Computed values

We ran optB88-vdW on wurtzite BP and found that its B$_0$ is 159 GPa. Measurements on BP (F-43m) find a bulk modulus of 173 GPa.